DFT results

Q: What does transition-state theory on rev-vdW-DF2//r²SCAN+rVV10 (no better than guessing on published processes) give for the initial uptake of bis(ethylcyclopentadienyl)ruthenium after the inhibitor acetic acid (100 Pa; a layer with a one-molecule gap in each cell wherever it stays, which leaves SiOCH with none) on wurtzite CoO(0001) with 5.7 bridging OH per nm² (a model of cobalt's native oxide) versus methylated amorphous SiO2 (a model of SiOCH), with 2.8 Si-CH3 and 1.4 OH per nm² (precursor at 10 Pa) (remark: this method missed its lab check on sticking probabilities; first steps on ideal surfaces, not a film's selectivity; one patch of a glass that a learned potential made; the limits are for a further step that takes 1 s or no time; the slab may have a lower form; this approach missed its lab check on selectivity; this method nearly closes the oxide's gap; uptake on SiOCH may be too high; uptake on oxidised Co may be too low)?
A: The lower limit of log10 of the uptake rate on oxidised Co over that on SiOCH at 150 °C is -5.2 and the log10 of the oxidized-Co/SiOCH uptake rate ratio, upper limit, at 150 °C is -2.3.